At the DFT (PBEsol) level, Hf2MgO5 in Cmcm (pressure: 7.5 GPa) shows a V/N of 13 Å³ per atom.